Task: estimate the ωB97M-V/C-PCM//B3LYP-D4 result for Si-H cleavage by NH<sub>2</sub>O⁻(aq) in Si(OH)<sub>3</sub>-H (3 additional explicit water molecules, 1 M etchant, associative mechanism) (remark: this method missed its lab check).
Answer: free energy of activation ΔG<sub>act</sub> (25 °C, max. rise from reactants or any prior minimum) 68.4 kJ mol⁻¹ and per-bond log10 TST rate (rate in s⁻¹) for 1 M etchant at T = 25 °C 0.8

Q: What does transition-state theory on rev-vdW-DF2//r2SCAN+rVV10 give for the reaction Cl(g) + H* → HCl(g) (abstraction by a radical) at a surface Si atom on H-covered Si(111) (1.15 nm² cell) (remark: r2SCAN+rVV10 missed its lab check on barriers; a lower path may exist; a state is metallic, and so sensitive to the k-mesh; other bonds change too; the surface has already gained unpaired spins)?
A: The log10 of the first-order rate constant in s⁻¹ for barrier crossing from the adsorbed state at 400 °C is 9.4, the log10 of the first-order rate constant in s⁻¹ for barrier crossing from the adsorbed state at 600 °C is 10.4, the log10 of the first-order rate constant in s⁻¹ for barrier crossing from the adsorbed state at 800 °C is 11.0 and the log10 of the first-order rate constant in s⁻¹ for barrier crossing from the adsorbed state at 1000 °C is 11.5.

Q: What does DFT (r2SCAN) give for a Zn atom (neighbours O at 1.92, 1.92 and 2.03 Å; H at 1.70 Å; nearest metal Ga at 2.96 Å; 1.7 Å from the defect) at an O vacancy holding one H (charge -1; as H on metal; the missing O was bonded to 2 In and 2 Zn; nearest metals Zn at 1.8 Å, Zn at 1.9 Å, In at 2.4 Å, In at 3.1 Å and Zn at 3.5 Å) in amorphous oxide with a metal composition of In:Ga:Zn = 2:1:3 (remark: such values missed their lab check; a learned potential made the glass; the structure isn't a minimum in HSE06; it may ionize in a larger cell; metals trap two of the electrons, and in HSE06 such forms are almost never as stable as charge +1)?
A: The QCC C_Q for Zn-67 is 22.8 MHz and the electric field gradient asymmetry parameter is 0.63.

Q: What does HSE06 on r2SCAN+rVV10 geometries give for an anatase TiO<sub>2</sub> supercell of 12 formula units with 4 Zn and 8 Sb substituting for Ti (space group Cm, lowest-energy configuration sampled, fully relaxed at zero pressure) (remark: not checked against measurements)?
A: The calculated E<sub>gap</sub> is 2.4 eV.

Q: What does DFT (r2SCAN) give for an O atom (bonded to 1 In and 2 Ga; 3.79 Å from the defect) at interstitial H (charge -1; as H on metal; nearest metals Ga at 1.5 Å, Ga at 2.5 Å, Ga at 2.7 Å, In at 2.9 Å and In at 3.2 Å) in amorphous oxide with a metal composition of In:Ga:Zn = 2:3:1 (remark: not checked against measurements; a learned potential made the glass; usually not the lowest form at this charge; without the cell's charged background, about 0.2 eV higher per unit of positive charge; with the core hole its sign may differ)?
A: The initial-state O 1s core-level binding energy shift relative to the O average in the defect-free film is 0.37 eV and the O 1s binding energy shift without final-state effects, relative to the same atom in the absence of the defect is -0.03 eV.

Q: What does optB88-vdW//rev-vdW-DF2 give for the reaction Ni(Me-amd)2* → Ni(Me-amd)* + Me-amd* on Al/Ni-terminated NiAl(110) precovered with 5.5 C2H5 per nm² (1.64 nm² cell, Me-amd: N,N'-dimethylacetamidinate) (remark: the same calculation in rev-vdW-DF2 missed its lab check on clean surfaces' barriers; the barrier may be far too high, as the path may not begin at the reactant's lowest pose; counts from the reactant's rearranged layer; the top may be too high, as its layer is in a higher form than the reactant's; the search may have missed a lower arrangement of the layer; the barrier may be far too high, as the top wasn't joined to the reactant; getting through the layer probably has a higher barrier; no saddle, as the path falls straight to the products)?
A: The barrier along the proposed path, relative to the gas-phase reactant is 0.09 eV.

Q: What does binary-encounter-Bethe (BEB) theory on G0W0 levels//ωB97X-D3(BJ) give for gaseous Ti(NHMe)4 (name: tetrakis(methylamido)titanium) (remark: not checked against measurements)?
A: The maximum total electron-impact ionization cross section is 28.5 Å² and the electron energy at which the ionization cross section peaks is 74 eV.

Task: estimate the PBEsol on HSE06 geometries result for a Mg-on-Si substitution (Mg<sub>Si</sub>) in 3C-CSi (3C polytype, charge 0, spin 1, about C3v symmetry, nucleus: Si with 4 C at 1.86 to 1.89 Å, 1.86 Å from the atom with the most spin, mean of 6 alike).
Answer: Voronoi atomic spin population ρ 0.010 electrons

Q: What does DFT (PBEsol) give for randomly placed Br atoms on W sites in W (space group Im-3m) (3.0 per 100 lattice sites)?
A: The density of states at the Fermi level is 0.43 states/(eV atom).

Q: What does PBEsol on HSE06 geometries give for a Si–Ga defect pair (Si<sub>Ge</sub>–Ga<sub>Ge</sub>) in rutile GeO<sub>2</sub> (charge 0, spin 1/2, about Cs symmetry, nucleus: O with 1 Si at 1.84 Å, 1 Ge at 2.05 Å and 1 Ga at 2.08 Å, with the most spin)?
A: The isotropic ¹⁷O HFCC is -16.2 MHz, the anisotropic ¹⁷O hyperfine coupling constant b (A∥ = a + 2b) is -52.7 MHz, the ¹⁷O NQCC is -0.69 MHz and the Voronoi atomic spin population ρ is 0.350 electrons.

Q: What does G0W0@ωB97X-D3(BJ)//ωB97X-D3(BJ) give for gaseous ZnCl(O2CH) (name: chloro(formato)zinc)?
A: The ionisation energy of occupied level 1, counted from the highest, degenerate levels grouped is 11.5 eV.

Task: estimate the HSE06 ΔSCF on r2SCAN+rVV10 geometries result for a surface Zr atom (bonded to 5 O, and to Cl of the adsorbate; 1.0 Å below the adsorbate-free surface's top heavy atom; one of 2 alike) beside the adsorbed product of the step SiCl3* → SiCl2* + Cl* (earlier: Si2Cl6 dissociates at its bond to SiCl3; SiCl3 = trichlorosilyl) on clean (-111) face of ZrO<sub>2</sub> in the monoclinic phase (adsorbed at a surface density of 0.75 × 10¹⁴ per cm²) (remark: its lab check passed, but had no case like this; the product may have lower forms; less sure for a transition metal in a compound).
Answer: Zr 3d5/2 relative binding energy (substrate line set to zero) 0.32 eV

Q: What does transition-state theory on r2SCAN+rVV10 with PBEsol's prefactor give for a single Al adatom at a B-type step on Al(111) with Mn in every other edge site (remark: this method missed its lab check on barriers; the added element's arrangement is assumed; only a scale, as the barrier is under 3 kT)?
A: The per-path rate constant for interlayer exchange down the step at 100 °C is 5.2e+10 s⁻¹, the per-path rate constant for interlayer exchange down the step at 250 °C is 1.2e+11 s⁻¹ and the per-path rate constant for interlayer exchange down the step at 400 °C is 1.9e+11 s⁻¹.

Q: What does PBEsol on HSE06 geometries give for a Sr–S defect pair (Sr<sub>Hf</sub>–S<sub>O</sub>) in monoclinic HfO<sub>2</sub> (charge -1, spin 1/2, on the O site with 3 Hf at a mean 2.08 Å, about C1 symmetry, nucleus: S with 2 O at 2.33 to 2.56 Å, 3 Hf at 2.44 to 2.73 Å and 1 Sr at 2.92 Å, part of the defect and with the most spin) (remark: this charge is never the stable one)?
A: The ³³S nuclear quadrupole coupling constant is -27.1 MHz and the Voronoi atomic spin population ρ is 0.520 electrons.

Q: What does PBEsol on r2SCAN+rVV10 geometries give for rocksalt MgO with 4 Sc_Mg and 2 V_Mg per 16 f.u. (most favorable arrangement found, cell and ions relaxed, space group C2/m, referred to pseudo-cubic axes a ≤ b ≤ c) (remark: this method missed its lab check)?
A: The a-axis high-frequency permittivity ε<sub>∞</sub> is 3.67, the optical dielectric constant along the b axis is 3.67 and the high-frequency dielectric constant along c is 3.68.

Q: What does DFT (r2SCAN) give for a Zn atom (bonded to 4 O; 3.10 Å from the defect) at an O vacancy (charge +2; the missing O was bonded to 1 In and 3 Zn; nearest metals Zn at 2.2 Å, Zn at 2.4 Å, Zn at 2.4 Å, In at 2.6 Å and Zn at 3.1 Å) in amorphous ternary oxide containing indium and zinc in a mole ratio of 1 to 3 (remark: such values missed their lab check; a learned potential made the glass; the sign means little, as η is near 1)?
A: The QCC C_Q for Zn-67 is 20.4 MHz and the electric field gradient asymmetry parameter is 0.99.